At the HSE06+TS (on r²SCAN+D4's structures) level, MoTe₂ (P2₁/m) (scheme: MBD-FI, parts: layers) shows an interlayer binding energy at the HSE06+TS level of 28.4 meV Å⁻².